Calculated properties

Formula & System & Method & Remark & ⁷¹Ga C_Q [MHz] \\
\hline
amorphous InGaZnO$_{4}$ generated with a cooling rate of 3 K/ps & Ga atom (bonded to 5 O; to 6 O without the defect; 2.21 Å from the defect) at an O vacancy holding one H (charge +1; as H on metal; the missing O was bonded to 2 In, 1 Ga and 1 Zn; nearest metals In at 2.1 Å, Zn at 2.2 Å, Ga at 2.2 Å, In at 2.8 Å and Ga at 3.3 Å) & HSE06 on r2SCAN geometries & such values missed their lab check; a learned potential made the glass; includes a lasting rearrangement of the glass & -14.1 \\